Calculated properties

r2SCAN meta-GGA run on rhombohedral Al4 As1 Bi6 In3 (R3m), uniaxial [0001] strain of -0.8% finished: lattice constant a = 4.560 Å, lattice constant c = 77.57 Å, density = 6.352 g/cm³, mean distance to the nearest neighbour = 2.747 Å, shortest distance from Al to its first shell of neighbours = 2.736 Å, longest distance from Al to its first shell of neighbours = 2.774 Å
PET-MAD-S 1.6 (machine-learned potential) run on orthorhombic In₂LaPt intermetallic (Cmcm) finished: bulk modulus = 79 GPa
optB88-vdW run on monoclinic Ga2 S1 Se1 Te1 (Cc), applied [010]–[001] shear of +4.5% finished: mean electron mass = 0.30 electron masses
HSE12s run on orthorhombic Ta₂CuCo₃Ni₂ intermetallic (Cmmm) finished: volume = 12 Å³ per atom
MS-PBEl run on trigonal SrLaPt₂P₂ (strontium lanthanum platinum phosphide) (P3̄m1), (0001) biaxial strain, ε = -1% finished: calculated band gap = 0.0 eV
r2SCAN meta-GGA run on PbHgSSe (Cm) (remark: doubtful: the gap is so narrow that the bands may be inverted) finished: mean electron mass = 0.28 electron masses
PET-OMat-S (machine-learned potential) run on Co3PdNi2 (Amm2) finished: volume = 12 Å³ per atom
PET-OMat-S (machine-learned potential) run on rhombohedral Co₃Ga₂In₂ intermetallic (R3̄m) finished: lowest optical phonon at the zone centre (negative if imaginary) = 79.27 cm⁻¹